F–Si–S–Si(O)(O)–H dimers at −1% strain by PBE => strain and crowding energy E_strain+crowding 0.87 eV per dimer, ionisation potential 5.28 eV
H₃CO–Si–CH₂–Si–OCH₃ surface dimer under −1% strain by PBE => strain and crowding energy E_strain+crowding 1.01 eV per dimer, ionisation potential 3.55 eV
Cl–Si(O)–NH–Si–SH dimer system subjected to +1.2% applied strain by PBE => strain and crowding energy E_strain+crowding 0.79 eV per dimer, ionisation potential 5.22 eV
Si–O–Si(O) dimer capped with chlorine on the left and hydrogen on the right, at a strain of −1.5% by PBE => strain and crowding energy E_strain+crowding 0.96 eV per dimer
F–Si–O–Si(CH₂)(O)–F dimer structure under +2% strain by PBE => strain and crowding energy E_strain+crowding 1.04 eV per dimer, ionisation potential 5.70 eV
F–Si–O–Si(O)(O)–NH2 dimers at −1% strain by PBE => strain and crowding energy E_strain+crowding 0.10 eV per dimer, ionisation potential 4.92 eV
H3C–Si–NH–Si–OCH3 dimers at +1.5% strain by PBE => strain and crowding energy E_strain+crowding 0.42 eV per dimer, ionisation potential 3.42 eV
H₃CO–Si(NH)(O)–S–Si–H surface dimer under +1.1% strain by PBE => strain and crowding energy E_strain+crowding 0.97 eV per dimer, ionisation potential 3.95 eV
surface of H₂N–Si(CH₂)–Si–CH₃ dimers at a strain of +1.5% by PBE => strain and crowding energy E_strain+crowding 1.26 eV per dimer, ionisation potential 3.52 eV
HO-Si-Si(O)-NH₂ dimer configuration at ε = +1% by PBE => strain and crowding energy E_strain+crowding 0.75 eV per dimer
H3C–Si(NH)–Si–OH dimers at +1.5% strain by PBE => strain and crowding energy E_strain+crowding 1.21 eV per dimer, ionisation potential 3.70 eV
H–Si–Si–Br dimers at +0.5% strain by PBE => strain and crowding energy E_strain+crowding 0.00 eV per dimer, ionisation potential 5.21 eV
H–Si(NH)–O–Si(NH)–OCH3 dimers at −1% strain by PBE => strain and crowding energy E_strain+crowding 2.01 eV per dimer, ionisation potential 3.63 eV
Si–CH₂–Si dimer capped with Cl (left) and F (right) at +1.2 percent applied strain by PBE => strain and crowding energy E_strain+crowding 0.48 eV per dimer, ionisation potential 5.26 eV
S-bridged dimer NC-Si-S-Si-F (ε = +1.5%) by PBE => strain and crowding energy E_strain+crowding 0.62 eV per dimer
F–Si–O–Si(O)–F dimer structure under +1% strain by PBE => strain and crowding energy E_strain+crowding 0.43 eV per dimer, ionisation potential 6.42 eV